Simulation summary

Formula	Symmetry	Case	Method	Remark	Result	lab value
La<sub>2</sub>PbTe<sub>4</sub>	No. 12	-	r²SCAN+rVV10	-	net spin moment 0.00 μ_B/atom	-
Rb2CdGeTe4	I-42m	-	MPB, on r²SCAN+rVV10 with the gap of HSE06	the shortest wavelength that was tried	minimum wavelength for anomalous GVD in a waveguide 1059 nm	-
AlS	P63/mmc	-	HSE06+D3	-	cell volume per atom 20.9 A^3/atom	-
monoclinic nickel tungsten oxide	-	gap: own, wavelength: 365, period: 100, width: 30, height: 150	r²SCAN+U, with independent particles	-	film refractive index at 365 nm 3.02; 365 nm k value of the film 0.17	-
PbY2Si2Se8	Cc	-	r²SCAN+rVV10	-	compression modulus 43 GPa	-
CdCu<sub>2</sub>Se<sub>2</sub>SiTe<sub>2</sub>	No. 42	(113)-oriented surface	r2SCAN meta-GGA	-	surface energy per unit area 0.37 J/m2	-
AlHf<sub>4</sub>Os<sub>5</sub>	No. 123	-	r2SCAN meta-GGA	-	compression modulus 240 GPa	-
PoSiZr	No. 129	-	r2SCAN meta-GGA	-	density ρ 7.33 g/cc; ΔE vs. competing phases 1 meV/atom; E<sub>coh</sub> 4.88 eV per atom; density of states at the Fermi energy 0.26 per eV per atom	-
Mg<sub>2</sub>SeTe	No. 160	-	r²SCAN+rVV10	-	minimum optical phonon frequency at q = 0 48 cm^-1; highest optical phonon frequency for q → 0 including the nonanalytic term 329 cm^-1; average frequency ω<sub>avg</sub> of the polar lattice vibrations 253 cm^-1	-
Hf9Re4As	P63/mmc	-	r2SCAN meta-GGA	-	density ρ 14.61 g/cc; ΔE vs. competing phases -35 meV/atom; E<sub>coh</sub> 6.91 eV per atom; density of states at the Fermi energy 0.64 per eV per atom	-
Pd<sub>2</sub>Se	No. 62	-	r²SCAN+rVV10	-	width of the photon-energy range with indefinite permittivity 0.00 eV; chroma C* 3; lightness in CIE L*a*b* colour space 79; a* (CIE 1976 L*a*b*) 2; CIELAB b* 3; smallest principal plasma frequency ħω_p 2.21 eV	-
AuCuS	No. 63	-	r2SCAN meta-GGA	-	largest eigenvalue of κ<sub>lat</sub> (r2SCAN, phonon BTE, T = 300 K) 4.25 W/(m K)	-
BiHgP	No. 156	-	r2SCAN meta-GGA	-	ω<sub>p</sub>,mid/ω<sub>p</sub>,max (principal values) 0.84; solar absorptance of a flat surface 39 %; T<sub>vis</sub> (daylight, 10 nm thick film) 10 %; plasmonic quality factor −ε<sub>1</sub>/ε<sub>2</sub> at 633 nm 0.00; reflectance at 633 nm 62 %; reflectivity difference ΔR between polarisations at λ = 633 nm 8 points	-
Nb5W4	I4/mmm	-	r²SCAN, for the best-conducting or the mean polarisation	above a zero of ε1 at 2.45 eV that is too damped to count	lowest plasmon energy (best-conducting or mean polarization) 14.38 eV	-
Li2ZnSnS4	Pc	-	r2SCAN meta-GGA	-	density ρ 3.16 g/cc; ΔE vs. competing phases -18 meV/atom; E<sub>coh</sub> 3.52 eV per atom	Li2ZnSnS4 (phase not stated): density 3.173 g/cm³ (calculated from X-ray cell)
YMnGe	Pnma	-	r²SCAN+rVV10	-	E<sub>f</sub> -0.72 eV per atom	-
AsS<sub>2</sub>Sc<sub>3</sub>	No. 12	spin-orbit: if heavy	r²SCAN with the coupling to phonons	-	electronic heat capacity coefficient calculated with r2SCAN, after any correction for spin-orbit interaction 9.11 mJ/(mol K²)	-
N<sub>5</sub>Sc<sub>4</sub>Ti	No. 87	-	GGA-PBEsol	-	shear modulus μ 178 GPa; modulus of elasticity 426 GPa	-
SrTl<sub>7</sub>	No. 225	-	r2SCAN meta-GGA	-	E<sub>f</sub> -0.14 eV per atom	-
B<sub>5</sub>Be<sub>6</sub>CsNa<sub>2</sub>O<sub>15</sub>	No. 5	-	r2SCAN meta-GGA	-	largest eigenvalue of κ<sub>lat</sub> (r2SCAN, phonon BTE, T = 300 K) 1.96 W/(m K)	-
CaF<sub>4</sub>Mg	No. 15	-	r²SCAN, of the electrons alone, at long wavelengths	-	linear birefringence 0.017; index of refraction (n) 1.442	-
Hf<sub>2</sub>O<sub>6</sub>Ti	No. 136	-	r²SCAN+rVV10	-	E<sub>f</sub> -3.65 eV per atom	-
Al<sub>2</sub>Te<sub>6</sub>Zn<sub>3</sub>	No. 146	(10-11)-oriented surface	r2SCAN meta-GGA	-	surface energy per unit area 0.44 J/m2	-
CdMgO<sub>4</sub>Zn<sub>2</sub>	No. 121	-	AMSET without the carriers' screening of phonons (r²SCAN's bands fitted to HSE06's, with spin-orbit coupling)	-	polar optical phonon (POP) fraction of intrinsic electron scattering at 900 K 92 %; n-type power factor anisotropy at 900 K (AMSET, best-axis peak over worst-axis value at the same doping) 1.0; (S²σ)_max along the best-performing axis (n-type, T = 900 K, AMSET) 3.4 μW/(cm K²); electrical conductivity at an electron concentration of 10¹⁹ cm⁻³ and 900 K (AMSET) 31 S/cm; μ<sub>n</sub> from AMSET at 900 K and 10¹⁹ electrons/cm³ 20 cm²/Vs	-